Computed values

| Crystal | Space group | Case | Functional | Remark | Result | experiment |
|---|---|---|---|---|---|---|
| GeSO | Cm | - | LDA | doubtful: it includes the strain energy of another functional's geometry | formation energy -1.02 eV/atom | - |
| ordered SnSe0.75S0.25 | Cm | - | PET-OMat-S (machine-learned potential) | - | formation energy -0.37 eV/atom | - |
| Ti2Zr2CN | Cmmm | - | PBEsol+DMFT | - | largest lasting moment of a d shell in the paramagnet 0.101 μB; largest instantaneous moment of a d shell 1.569 μB; mass enhancement of the quasiparticles 1.118 | - |
| ZnBiAsO | R-3m | - | CAM-B3LYP | - | calculated band gap 2.66 eV | - |
| AuGeBi | P3m1 | - | PBEsol | - | lowest optical phonon at the zone centre (negative if imaginary) 75.72 cm⁻¹ | - |
| Pd2CuAl3 | P-3m1 | - | TM | - | formation energy -0.64 eV/atom | - |
| ZnRb2GeTe4 | I-42m | - | PET-OMAD-S (machine-learned potential) | - | volume 32.8 Å³/atom | - |
| AlGaPN | Pmm2 | - | r2SCAN | - | formation energy -0.60 eV/atom | - |
| IrLaAs | I4_1md | - | PBEsol | without LO-TO splitting | highest zone-center phonon 247 cm-1 | - |
| V3TiC2N2 | I4/mmm | cell parameters taken from TiNb3C2N2 | HSE06 | - | density of states within about 0.2 eV of the Fermi level 0.608 states/eV per atom | - |
| CsSnFBr2 | P21/m | - | PBEsol | doubtful | hole mass (harmonic mean over directions) 0.957 m_e | - |
| Al2ZnNiEu | Fmm2 | - | PBEsol+U | - | density of states within about 0.4 eV of the Fermi level 0.658 states/eV per atom; spin polarisation near the Fermi level 9.32 %; largest spin moment on one atom 6.691 μB | - |
| copper | Fm-3m | - | MS-B86bl | - | calculated band gap 0.00 eV | band gap 0 eV (a metal, no gap) |
| RbClF2 | R-3m | - | r2SCAN | - | formation energy -1.81 eV/atom | - |
| CoW2Ti | Imm2 | - | HSE06 | - | calculated band gap 0.00 eV | - |
| Sr3AsBr3 | Pm-3m | - | PBEsol | - | hole mass (harmonic mean over directions) 0.334 m_e; shear modulus (Hill average) 20.15 GPa; Young's modulus (Hill average) 50.11 GPa; elastic constant C11 80.81 GPa; elastic constant C12 8.47 GPa | - |